Calculated properties

Crystal, Space group, Case, Functional, Remark, Result
hexagonal lanthana, -, "strontium substituting for lanthanum neighboring a vacant oxygen site, charge -1, on the O site with 6 La at 2.73 Å, atom: O with 3 La at 2.33 to 2.40 Å and 1 Sr at 2.45 Å, 2.4 Å from the defect", HSE06 ΔSCF on r²SCAN geometries, such values missed their lab check, core-level O 1s binding-energy shift (relative to the same site in the perfect crystal) -0.37 eV; core-level O 1s binding-energy shift (relative to the mean over O's sites in the perfect crystal) -0.24 eV
the aqueous cleavage of the Ge-N bond of GeF3-NH2 (a cluster model of the oxidised surface of a nitride of Ge) by H3PO4, -, "3 further explicit waters, etchant at 1 mol/L, associative path", LC-ωPBE-D3(BJ)/SMD//B3LYP-D4, this method missed its lab check, "Gibbs energy barrier at 25 °C (largest rise from the reactants or any minimum reached first) 93.5 kJ/mol; log10 of the Eyring rate per bond in s⁻¹ (25 °C, 1 mol/L of etchant) -3.6"
rhodium metal, "Fm-3m, #225", "manganese as a solute on the (111) face, Mn adatom attached to the close-packed B-type step (triangular microfacet) of unreconstructed vicinal (332), terrace width 12.3 Å, one Mn per 8.0 Å of step", GGA-PBEsol, -, height above the unrelaxed step edge -0.19 Å; offset from the unrelaxed step edge towards the lower terrace 2.19 Å; shortest Mn-Rh distance 2.47 Å
one Mg atom on a free-standing 1H-MoTe2 sheet with an isolated Mo vacancy, -, -, r²SCAN+rVV10, this method missed its lab check, "binding energy (at its deepest site, against the free atom, positive if bound) 3.59 eV; energy relative to the free atom (at the transition state for passing through) -3.59 eV; energy relative to bulk Mg (at its deepest site) -1.78 eV; energy relative to bulk Mg (at the transition state for passing through) -1.78 eV; energy relative to an adatom on the pristine sheet (at its deepest site) -3.24 eV; energy relative to an adatom on the pristine sheet (at the transition state for passing through) -3.24 eV"
tungsten on the silicon site near the Si4O5N2/silicon(001) interface, -, "1.4 Å deep in the a-Si4O5N2 layer measured from interface 2, bonded to 1 N and 3 O", TASK, one site in one model; includes a wider rearrangement of the stack; the same calculation in HSE06 missed its lab check, effective correlation energy U (charge +1) 1.27 eV
wurtzite beryllium oxide, "P63mc, #186", "chromium in an interstitial position, at the global minimum of its migration energy profile", GGA-PBEsol, the supercell may bias an open shell's anisotropy; not checked against measurements, lowest principal value of the elastic dipole (positive if it expands the crystal) (charge 0) 23.2 eV; middle principal value of the elastic dipole (positive if it expands the crystal) (charge 0) 23.5 eV; highest principal value of the elastic dipole (positive if it expands the crystal) (charge 0) 36.3 eV
CH2OH adsorbate on Ru(10-15) with a preadsorbed Me-amd density of 2.4 nm⁻², -, "1.69 nm² cell, Me-amd: N,N'-dimethylacetamidinate", r²SCAN+rVV10//rev-vdW-DF2, the same calculation in rev-vdW-DF2 missed its lab check on clean surfaces, "formation energy (against CH4(g), H2O(g) and H2(g)) 0.84 eV"
strontium oxide, "Fm-3m, #225", "brittle cleavage parallel to the (211) crystallographic plane, 7.30 Å × 8.94 Å simulation cell, separated along a stepped cut", PBEsol on rescaled r²SCAN geometries, not checked against measurements; may depend on the slab's thickness, "relaxed work of separation (both faces together, for the lowest structure found in r2SCAN) 2.44 J/m²"
fragmentation of adsorbed Ni(C2H5)Cl into NiCl and C2H5 adspecies on Al-terminated NiAl(100), -, -, harmonic transition-state theory on RPBE//rev-vdW-DF2, -, "log10 of the forward rate constant in s⁻¹ (200 °C) 8.6; log10 of the forward rate constant in s⁻¹ (300 °C) 9.4; log10 of the forward rate constant in s⁻¹ (400 °C) 10.0; log10 of the backward rate constant in s⁻¹ (300 °C, per site at unit coverages) 5.8"
zinc segregated at the Ru(0001)∥O-terminated α-quartz SiO2(0001) coincidence interface, -, "0.82 nm² of interface per solute atom, surface cell ratio 13:4, relative rotation 13.9°, residual SiO2 strain -0.9% / -0.9%", r²SCAN, "not checked against measurements; an idealized interface, with no sites tried inside the SiO2; may depend strongly on the coverage; the fracture surfaces are metastable; the bare oxygen-rich face may have a lower form", free-surface segregation energy from a substitutional site in bulk Ru (negative if bound) (solute on the Ru fracture surface) -1.33 eV
Sc2Al, "P63/mmc, #194", "random distribution of aluminum vacancies, c = 5.9/100 per lattice site, or 18% relative to Al sites only", GGA-PBEsol, many defects may have changed form on relaxing, density of states at the Fermi level 1.3 states/(eV atom)
SiH2Cl2 adsorbed on Si-terminated tetragonal WSi2(112) precovered with 12.9 O per nm², -, 1.24 nm² cell, rev-vdW-DF2, the surface itself rearranges; may include a further rebuilding of the surface, net Bader charge on the adsorbate 0.05 e; work function change on adsorption -0.58 eV; highest harmonic wavenumber of the adsorbate 2237 cm-1
ordered ZnSe0.25S0.75, "P-43m, #215", "cobalt in an interstitial position, atomically ordered alloy", r²SCAN with HSE06 band edges, a lower state may be missing, highest stable charge 2 e; lowest stable charge 0.00 e
"HfO2 (polar orthorhombic, No. 29) doped with Y and Ta on 6.25% and 6.25% of the cation sites respectively", -, "(001)-oriented film at +2% biaxial strain, single Hf28Y2Ta2O64 special quasirandom structure", r²SCAN+rVV10, -, mean bond length of Hf 2.142 Å; mean bond length of Ta 2.045 Å
amorphous Al2O3 with 7.2 OH per nm², -, "O atom (in a molecule with no bond to the surface; bonded to C; one of 3 alike) of intact adsorbed tricarbonyl(1,3-cyclohexadiene)ruthenium, coverage 0.90 per nm²", r²SCAN ΔSCF on r²SCAN+rVV10 geometries, "not checked against measurements; one small patch, and a learned potential made the glass; the surface is metastable, as it has a lower form", core-level O 1s binding-energy shift (relative to O bonded to C in gaseous Ru(chd)(CO)3) -0.25 eV; initial-state part of the O 1s shift (relative to O bonded to C in gaseous Ru(chd)(CO)3) 0.58 eV; final-state (screening) part of the O 1s shift (relative to O bonded to C in gaseous Ru(chd)(CO)3) -0.83 eV
amorphous In-Ga oxide (In:Ga = 3:1), -, "O atom (of a hydroxyl; neighbours Ga at 1.97 Å (which has 5 O), In at 2.13 Å (4 O), In at 2.60 Å (6 O); H at 0.988 Å; 0.99 Å from the defect) at interstitial H (charge +1; as a hydroxyl; nearest metals Ga at 2.5 Å, In at 2.6 Å, In at 2.9 Å, In at 3.0 Å and In at 3.1 Å)", HSE06 on r²SCAN geometries, "such values missed their lab check; a learned potential made the glass; the sign means little, as η is near 1", quadrupole coupling C_Q of ¹⁷O -5.22 MHz; field-gradient asymmetry η 0.91
AlClF2(ads) on RuAl(110) with Al/Ru termination, -, -, RPBE//rev-vdW-DF2, "the same calculation in rev-vdW-DF2 missed its lab check; some starts fell apart, so it may be short-lived", "adsorption energy (negative if bound) -1.17 eV; formation energy (against Al(s), HCl(g), HF(g) and H2(g)) -4.48 eV"
"interstitial H near the Al2O3/InAs(001) interface, the InAs being In-terminated", -, "7.1 Å into the InAs from interface 1, the upper cation-terminated (001) face of InAs against Al2O3, bonded to 1 As at charge +1, bonded to 1 In at charge -1, Fermi level at the VBM of InAs, against H2 molecules", r²SCAN, one site in one model; its depth differs with its charge; not checked against measurements, formation energy (charge -1) 2.01 eV
the gas-phase ion-pair formation e⁻ + OsO3F2 → OsO3F⁺ + F⁻ + e⁻, -, -, CCSD(T)//ωB97X-D3(BJ), not checked against measurements; some of this molecule's thresholds have a large triples correction, thermochemical threshold energy at 0 K 9.21 eV
zinc-blende gallium arsenide, -, "sulfur substituting for arsenic neighboring a vacant gallium site, charge -1, spin 1/2, about Cs symmetry, nucleus: S with 3 Ga at 2.37 Å, part of the defect, 3.93 Å from the atom with the most spin", DD-PBE0 on HSE06 geometries, the isotropic part lacks core polarization, isotropic ³³S hyperfine coupling a -0.31 MHz; axial ³³S hyperfine coupling b (A∥ = a + 2b) 0.39 MHz
C-type yttria, -, "germanium substituting for yttrium neighboring germanium substituting for yttrium, charge -1, spin 1/2, on the Y site with 6 O at a mean 2.28 Å and the Y site with 6 O at a mean 2.28 Å, about C1 symmetry, nucleus: O with 1 Ge at 1.78 Å and 2 Y at 2.22 to 2.50 Å, 1.78 Å from the atom with the most spin", HSE, this charge is never the stable one, principal ¹⁷O hyperfine value (smallest in size) -31.1 MHz; principal ¹⁷O hyperfine value (middle in size) -31.2 MHz; principal ¹⁷O hyperfine value (largest in size) -85.1 MHz; core-polarization part of the isotropic ¹⁷O hyperfine coupling 14.2 MHz
wurtzite AlN, P63mc, "Ni on Al's site, charge +1, spin 1, about C3v symmetry, nucleus: Al with 4 N at 1.88 to 1.90 Å, 3.14 Å from the atom with the most spin, mean of 6 alike", PBEsol on HSE06 geometries, may be spin-contaminated, net spin on the atom (in its Voronoi cell) 0.011 electrons
"Si2Cl6* → 2 SiCl3* over F-covered, Si-terminated NbSi2(10-12) at an F density of 13.7 nm⁻²", -, surface cell area 1.53 nm², harmonic transition-state theory on rev-vdW-DF2, "this method missed its lab check on clean surfaces' barriers; the surface itself rearranges; the barrier may be too high, as the path starts above the reactants' lowest state; the layer rearranges into a higher form than its reference, and a lower one may exist; may include a further rebuilding of the surface; no saddle, and the path may rise further; may be too fast, as any rise to the separated fragments isn't counted", log10 of the forward rate constant in s⁻¹ (200 °C) -21.4; log10 of the forward rate constant in s⁻¹ (300 °C) -15.2; log10 of the forward rate constant in s⁻¹ (400 °C) -10.9
gaseous Si(nPr)F3, -, name: trifluoro(propyl)silane, binary-encounter-Bethe (BEB) theory on G0W0 levels//ωB97X-D3(BJ), not checked against measurements, total electron-impact ionization cross section at 200 eV 11.6 Å²; total electron-impact ionization cross section at 500 eV 7.20 Å²; total electron-impact ionization cross section at 1000 eV 4.46 Å²